DFT (PBEsol) predicts that a neutral Nb vacancy in Ta2NbAl9 in I4/mmm (48-atom cell) has a density of electronic states g(E) within roughly 0.4 eV on either side of the Fermi level of 0.221 states/eV per atom.
MACE-MPA-0+D3(BJ) (machine-learned potential) gives a neutral O vacancy (site 3 of 4) in SiP2O7 in P21/c (40-atom cell, from the pure elements) a formation energy of 4.73 eV.
r2SCANh predicts that a selenium-on-silver substitution (Se_{Ag}) in stannite-type silver zinc tin sulfide (1 in every 10 substituted) (remark: doubtful: the cell isn't fully relaxed) has a computed largest Eg near the Fermi energy of 0.540 eV, a computed energy of the lowest unoccupied state relative to the highest occupied state of 0.540 eV, a total magnetization of the cell of 1 μB and a largest single-site spin moment (m_max) of 0.181 μB.
GFN1-xTB (tight binding) predicts that S substituting for Se (site 5 of 5) in SnPt4Se10 in P-3m1 (10% S) has a density of electronic states g(E) within roughly 0.4 eV on either side of the Fermi level of 0.450 states/eV per atom.
DFT (PBEsol) gives a (10-11)-oriented surface of Nb2Co3Zn2 in R-3m (film 10.7 angstroms in thickness) a net spin moment of 0.00 μB per atom.
DFT (PBEsol) predicts that RbCuF3 in I4/mcm has a volume per atom of 13.8 Å³/atom.
hybrid DFT (HSE06) gives Ba2Au4AlGe3 in P-4m2 an E_form of -0.52 eV/atom.
hybrid DFT (HSE06) gives CaAl2Se4 in I422 a cell length a of 7.582 Å, a cell length c of 6.168 Å, a D_calc of 3.839 g/cm3, an average distance from each atom to its closest neighbor of 2.511 Å and a shortest interatomic distance d_min of 2.395 Å.
DFT (PBEsol) gives Ru substituting for Ir in Mg2IrInO6 in R3 (1 in 4) (remark: not the ground state) a substitutional energy of -0.83 eV.
r2SCAN+D3(BJ) predicts that a sheet of ZrPt4S5Se5 in Cm (1 layer thick) has an electron effective mass of 0.58 m_0.
DFT (r2SCAN) gives a phosphorus-on-sulfur substitution (P_{S}) (site 2 of 2) in a sheet of Sn3S5Se (1 in every 20 substituted) (remark: doubtful) a work function Φ of 6.51 eV.
hybrid DFT (HSE06) gives MgPdAuZn5 in C2/m (remark: doubtful) a MgPd2Zn5–MgAu2Zn5 mixing energy (Immm endmembers as reference) of 5.578 meV per atom.